## FeTiO3 (space group Cc, No. 9)
r2SCAN+U results
mass density: 4.78 g/cm3
formation energy ΔE_cp relative to the most competing phases: 25 meV atom⁻¹
experimental value: FeTiO3 (R-3): density 4.75 g/cm³ (298 K)

## W3Si4 (space group I4/mmm, No. 139)
DFT (r2SCAN) results
average energy of a set of vacancies: 2.63 eV

## BaPt2P3(1 0 0) (space group P21/c, No. 14)
r2SCAN+rVV10 results
specific surface energy: 1.20 J/m^2

## L12 Cu3Au(1 1 1)
DFT (r2SCAN) results
fluorine adsorption energy calculated with the r²SCAN functional: -0.395 eV

## Zr2CN (space group R-3m, No. 166)
DFT (r2SCAN) results
mass density: 6.87 g/cm3
formation energy ΔE_cp relative to the most competing phases: 32 meV atom⁻¹
cohesive energy (E_coh): 7.45 eV per atom
N(E_F): 0.25 per eV per atom

## HfPdCuIn (space group F-43m)
DFT (r2SCAN) results
mass density: 11.43 g/cm3
formation energy ΔE_cp relative to the most competing phases: -3 meV atom⁻¹
cohesive energy (E_coh): 4.67 eV per atom
N(E_F): 0.36 per eV per atom

## Cu2Al2Se3S (space group C2, No. 5)
DD-RSH-CAM with spin-orbit coupling results
computed bandgap energy: 3.16 eV

## AgCuAl2Te4 (space group I-4, No. 82)
DFT (r2SCAN) results
computed direct gap E_g^dir: 1.56 eV